{"formula": "trigonal SnGeSi", "sg": "P3m1, #156", "case": "(0001) biaxial strain, ε = +2%", "xc": "GFN1-xTB (tight binding)", "mean atomic volume [Å^3/atom]": 26.7}
{"formula": "hexagonal Ca2SrBr6", "sg": "P-62m, #189", "xc": "PET-MAD-S 1.6 (machine-learned potential)", "enthalpy of formation [eV/atom]": -2.39}